Computed values

Task: estimate the HSE06 with spin–orbit coupling result for free holes in tetragonal CuMg2GaSe4 (I-42m).
Answer: highest power factor over relaxation time (with a coefficient of at least 100 microvolt per K, 300 K) 10 ×10¹⁰ W/(m K² s)

Q: What does r2SCAN+U give for monoclinic Ca4Ti4O11 (Pm)?
A: The energy above hull is 76 meV/atom and the density is 3.88 g/cm³.

Q: What does r²SCAN give for tetragonal Sc3GeN (P4/mbm)?
A: The rms displacement along one axis at 0 K (Sc) is 0.046 Å, the rms displacement along one axis at 0 K (Ge) is 0.044 Å and the rms displacement along one axis at 0 K (N) is 0.054 Å.

Task: estimate the r²SCAN result for cubic thallium dodecahydro-closo-dodecaborate (Fm-3).
Answer: vibrational free energy (50 K) 178 meV/atom, vibrational free energy (100 K) 176 meV/atom, vibrational free energy (200 K) 169 meV/atom, vibrational free energy (298 K) 159 meV/atom, vibrational free energy (600 K) 110 meV/atom and vibrational free energy (1000 K) 4 meV/atom